Crystal  Space group  Case  Method  Remark  Result
AlGaMg$_6$  No. 123  -  DFT-HSE06  doubtful: the k-mesh, or the interpolation on it, may be too coarse  electronic DOS in a window of about ±0.2 eV centered on the Fermi energy 0.369 states/eV per atom
SnV$_2$  No. 139  under an applied pressure of 9 GPa  rVV10  -  electronic DOS in a window of about ±0.2 eV centered on the Fermi energy 0.688 states/eV per atom; average Fermi velocity 3.213 10⁵ m/s
As$_3$B$_2$In  No. 119  -  DFT-PBEsol  -  electronic DOS in a window of about ±0.2 eV centered on the Fermi energy 0.048 states/eV per atom
NiY  No. 63  -  DFT-PBEsol  -  electronic DOS in a window of about ±0.2 eV centered on the Fermi energy 0.766 states/eV per atom; average Fermi velocity 3.718 10⁵ m/s
ReV$_2$  No. 164  -  DFT-r2SCAN  -  electronic DOS in a window of about ±0.2 eV centered on the Fermi energy 0.600 states/eV per atom; average Fermi velocity 4.960 10⁵ m/s; Drude plasma energy ħω_p averaged over directions 6.130 eV; free-carrier plasma energy in the ab plane 5.916 eV; free-carrier plasma energy in the c direction 6.539 eV; bulk resistivity × MFP, directional mean 8.668 10⁻¹⁶ Ω m²
B2 CuTi  No. 221  same cell size and shape as TiRu  DFT-r2SCAN  -  electronic DOS in a window of about ±0.2 eV centered on the Fermi energy 0.556 states/eV per atom; average Fermi velocity 3.985 10⁵ m/s; spin polarization near the Fermi level -11.44 %; largest single-site spin moment (m$_{max}$) 0.697 Bohr magnetons
BiSb$_3$Sc$_4$  No. 65  -  DFT-PBEsol  -  electronic DOS in a window of about ±0.2 eV centered on the Fermi energy 0.192 states/eV per atom; G$_H$ 36.81 GPa; VRH-averaged elastic modulus E 94.05 GPa; ν$_H$ 0.278; v$_L$ (polycrystal) 4.357 km s⁻¹; v$_t$ (polycrystal) 2.418 km s⁻¹
IrRu  No. 59  -  DFT-HSE06  -  electronic DOS in a window of about ±0.2 eV centered on the Fermi energy 0.669 states/eV per atom